Calculated properties

Q: What does hybrid DFT (HSE06) give for a (010) film of LaNi2Zn5 (roughly 7 angstroms thick, using the ordered phase's crystallographic axes, outermost zinc atoms replaced by magnesium)?
A: The density of states within about 0.2 eV of the Fermi level is 0.481 states/eV per atom.

Task: estimate the DFT (r2SCAN) result for substitutional nitrogen on the sulfur site (site 1 of 8) in Hf2ZrNbS8 [P3m1] (1 of 24 replaced).
Answer: density of states within about 0.4 eV of the Fermi level 0.297 states/eV per atom

Task: estimate the r2SCAN+D3(BJ) result for SiP [P-3m1].
Answer: lattice constant a 3.524 Å and lattice constant c 7.618 Å

Task: estimate the DFT (r2SCAN) result for a neutral silver antisite on the selenium site (next to 1 Ag and 3 Mo) in Mo6AgSe8 [R-3] (30-atom supercell).
Answer: mean outward shift of the defect site's first shell of neighbours 0.102 Å and largest shift of a host atom 1.206 Å

Q: What does DFT (r2SCAN) give for the (10-10) facet of quicksilver (Hg) [P6_3/mmc] (t_film = 11.0 Å) (remark: doubtful: it includes the strain energy of another functional's geometry)?
A: The surface energy is 0.1 J/m².

Task: estimate the DD-r2SCANH result for Ag2SiS3 [Cmc2_1].
Answer: calculated band gap 2.6 eV

Task: estimate the r2SCAN+D4 result for C substituting for P in BaGaP2O8 [C2/m] (1 in 8) (remark: doubtful: it includes the strain energy of another functional's geometry).
Answer: substitution energy 6.9 eV

Task: estimate the PET-OMat-S (machine-learned potential) result for Pt4MgGa5 [Cm].
Answer: transverse speed of sound in a polycrystal 1.936 km/s and elastic Debye temperature 251.2 K